Computed values

bare TiN(100) surface, reaction HfCl4 → HfCl3* + Cl* at a full inhibitor layer of ethanol (bound by EtOH → C2H5O* + ½ H2; 6.7 per nm²), lateral cell area: 1.78 nm² | optB88-vdW//r2SCAN+rVV10 (remark: not checked against measurements; from a constrained structure, not a true saddle; the top may be a constrained point on the way into the layer) | transition-state energy (relative to the separated reactants): 0.90 eV | shift of the transition-state energy by the inhibitor (inhibited less uninhibited surface, each at its best site): 2.74 eV
antipolar orthorhombic (Pbca) Hf0.5Zr0.5O2 with Si on 6.25% of the cation sites, clamped to the polar phase's (111) plane at +2% biaxial strain, in its own lowest orientation, one quasi-random Hf15Zr15Si2O64 cell | r²SCAN (remark: not checked against measurements) | computed band gap (counting any defect levels): 4.0 eV
monoclinic HfO2 in P21/c, #14, Mg at an interstitial site | DD-RSH-CAM | distance from the Mg atom to its nearest neighbour, O (charge +2): 1.88 Å | distance from the Mg atom to its nearest neighbour, O (charge +1): 1.89 Å | distance from the Mg atom to its nearest neighbour, O (charge 0): 1.86 Å
anatase TiO2 (101) (bulk I41/amd, free-standing slab, 4 cation layers), 2×1 surface unit cell, area 39 Å², HCl adsorbed on both sides, 2 on each | r2SCAN+rVV10 (remark: not checked against measurements) | surface stress along the cell's 7.55 Å edge (positive if tensile): 0.44 N/m | surface stress perpendicular to the cell's 7.55 Å edge (positive if tensile): 0.86 N/m | magnitude of the shear surface stress along the cell's 7.55 Å edge: 0.01 N/m